Computed values

[r2SCAN meta-GGA] Ba2 Ni1 Rh3 Sn4 (space group P4̄m2), Sn-119 Moessbauer spectrometry: site-averaged isomer shift δIS (CaSnO₃ or SnO₂ reference) = 1.84 mm/s
[r2SCAN meta-GGA] benitoite-type BaTiGe₃O₉: C11 = 159 GPa, C12 = 60.3 GPa, C13 = 79.6 GPa, C33 = 203 GPa, C44 = 43.9 GPa
[r2SCAN meta-GGA] Na5Mg2Tl4 (space group P2/m): optical absorption per unit volume of a small spherical particle in water between 400 and 700 nm = 27 μm²/μm³, optical absorption per unit volume of a small spherical particle in water between 700 and 1350 nm = 4.2 μm²/μm³
[r2SCAN meta-GGA] Hf1 Pd2 Ti2 (space group I4/mmm): bulk modulus = 148 GPa
[r²SCAN+rVV10] Sb3 Sr5 (space group P6₃/mcm): ΔEf = -1.22 eV/atom
[r2SCAN meta-GGA] Rh1 Ti2 V1 (space group P4/mmm): reflectance dip wavelength = 450 nm, reflectance at the dip = 46 %
[r2SCAN meta-GGA] La1 Pd1 Sc2 (space group P4/mmm): average QTAIM atomic volume of La = 34.4 Å³, average QTAIM atomic volume of Sc = 15.5 Å³, average QTAIM atomic volume of Pd = 30.0 Å³
[r2SCAN meta-GGA] Ag1 Nb1 S2 (space group P6₃/mmc): electron occupation of the 4d subshell per silver atom = 9.8, mean energy of the filled silver 4d states measured from the Fermi level = -4.82 eV, electron occupation of the 4d subshell per niobium atom = 4.2, mean energy of the filled niobium 4d states measured from the Fermi level = -3.20 eV, electron occupation of the 3p subshell per sulfur atom = 4.5, mean energy of the filled sulfur 3p states measured from the Fermi level = -4.27 eV
[r²SCAN+U] Ag1 F4 Mn1 (space group P2₁/c): conduction-band density-of-states effective mass = 3.4 m_0, effective density of states for electrons at room temperature = 1.6e+20 cm^-3, CB1–CB2 separation within the CBM spin channel = 0.04 eV, separation between Ec↑ and Ec↓ = 1.68 eV, mh* = 4.4 m_0, density-of-states mass md* for holes = 2.7 m_0
[r²SCAN+U] Cu2 Na3 O6 Sb1 (space group C2/m): Sb–O nearest-neighbor distance = 1.98 Å, Cu–O nearest-neighbor distance = 2.01 Å, Na–O nearest-neighbor distance = 2.32 Å
[r2SCAN meta-GGA] Pt1 Rh2 W2 (space group C2/c): electron occupation of the 5d subshell per tungsten atom = 4.9, mean energy of the filled tungsten 5d states measured from the Fermi level = -3.08 eV, electron occupation of the 4d subshell per rhodium atom = 8.2, mean energy of the filled rhodium 4d states measured from the Fermi level = -3.28 eV, electron occupation of the 5d subshell per platinum atom = 8.8, mean energy of the filled platinum 5d states measured from the Fermi level = -4.38 eV
[r2SCAN meta-GGA] Ag1 Ga5 La6 (space group Immm): hyperbolic bandwidth = 0.00 eV, average interband ε₂ between 800 and 2500 nm = 41
[r2SCAN meta-GGA] HgZnS2 (space group Pmc21): C44 = 20.1 GPa, C55 = 19.4 GPa, C66 = 20.2 GPa
[r²SCAN+rVV10 shifted to the HSE06 gap] C₁₆H₁₇BrClNO₂ (space group P1̄): refractive index n at 45° from [100] (λ = 589 nm) = 1.65, n at 589 nm along the indicatrix axis 35° from the crystallographic c axis = 1.71, n(589 nm) at 20° from the b axis = 1.85
[r2SCAN meta-GGA] YScNi2Sb2 (space group Pm): hole effective mass at 13° from [101̄] = 0.37 m_0, hole mass transverse to that direction = 0.38 m_0
[r²SCAN+rVV10] Ba1 Ni2 (space group P2₁/m): mean Bader charge on barium atoms = 0.83 e, mean Bader charge on nickel atoms = -0.42 e
[r2SCAN meta-GGA] Be1 C2 Th2 (space group I4/mmm): g(EF) = 0.51 per eV per atom
[r2SCAN meta-GGA] Fe3 V5 (space group P4/mmm): mean Bader charge on vanadium atoms = 0.51 e, mean Bader charge on iron atoms = -0.85 e
[r2SCAN meta-GGA] Co1 Ni2 Rh1 Sc4 (space group R3̄m): C11 = 188 GPa, C12 = 72.8 GPa, C13 = 69.8 GPa, C33 = 190 GPa, C44 = 55.4 GPa, C14 = -3.3 GPa
[r²SCAN+rVV10] K6BaI8 (space group Fm-3m): EFG tensor eigenvalue Vzz for K = 0.039 ×10²¹ V/m², K-site field-gradient asymmetry parameter = 0.24, magnitude of e²qQ/h at the K site = 0.057 MHz, highest K NQR frequency = 0.029 MHz, EFG tensor eigenvalue Vzz for Ba = 0.00 ×10²¹ V/m²
[r2SCAN meta-GGA] Ge7Si25 (space group P1): mean Bader charge on germanium atoms = -0.30 e, mean Bader charge on silicon atoms = 0.08 e
[r²SCAN+rVV10] C₁₆H₁₅N₃O₂ (space group P1̄): V/N = 8.8 Å³ per atom
[r2SCAN meta-GGA] Ni2 Sc1 Zn1 (space group Fm3̄m): electron occupation of the 3d subshell per scandium atom = 2.1, mean energy of the filled scandium 3d states measured from the Fermi level = -2.44 eV, electron occupation of the 3d subshell per nickel atom = 8.9, mean energy of the filled nickel 3d states measured from the Fermi level = -1.94 eV, electron occupation of the 3d subshell per zinc atom = 9.9, mean energy of the filled zinc 3d states measured from the Fermi level = -7.17 eV
[r²SCAN+rVV10] As1 Mg1 P1 Sr2 (space group Cmc2₁): average QTAIM atomic volume of Sr = 20.6 Å³, average QTAIM atomic volume of Mg = 7.0 Å³, average QTAIM atomic volume of As = 48.4 Å³, average QTAIM atomic volume of P = 40.8 Å³